Computed values

formula  space group  theory  nearest neighbours (V–As) [Å]  nearest neighbours (Cs–As) [Å]
Cs2VAs2  Ibam  r²SCAN+rVV10  2.42  3.59